First-principles data

Compound, Symmetry, Method, Shear modulus [GPa], Young's modulus [GPa]
NiBe2, Fddd, r2SCAN, 79, 205
Sc6CdTe2, Pnma, PBEsol, 38, 97
PrLuO3 perovskite, -, r²SCAN+rVV10, 77, 200
NaSrHg, I4/mmm, r²SCAN+rVV10, 11, 28
TiMn, Pm-3m, r2SCAN, 55, 136
AcCu2Al5, Immm, r2SCAN, 65, 158
MgHgSe2, I-42d, r²SCAN+rVV10, 15, 40
DyMn6Sn6, P6/mmm, r2SCAN, 50, 119
Mn2Fe5Al, I4/mmm, r2SCAN, 59, 155
perovskite CaFeO3, Pnma, r2SCAN, 87, 221
Mn4RuGe, Cmmm, r2SCAN, 46, 122
Tm2C2Te, C2/m, r²SCAN+rVV10, 47, 120
WMn2Ni9, P4/mmm, r2SCAN, 106, 272
Au4Pb3, Cmcm, r2SCAN, 12, 34
Ho4GaS3, Pm-3m, PBEsol, 59, 145
Ni3PtGa4, R3, r2SCAN, 67, 178
Tl3BSe2S, P21/m, r²SCAN+rVV10, 7, 20
Fe8O9, P-1, r²SCAN+U, 68, 178
BaSrPb2O6, Pmc21, r2SCAN, 56, 146
Sc2CoP, Amm2, r2SCAN, 69, 170
SrAg2O2, I41/amd, r2SCAN, 21, 58
Y3O4Cl, Cmcm, r2SCAN, 32, 87
Au2SiTe2Se, Imm2, r²SCAN+rVV10, 16, 43
DySCl, P21/c, r²SCAN+rVV10, 27, 71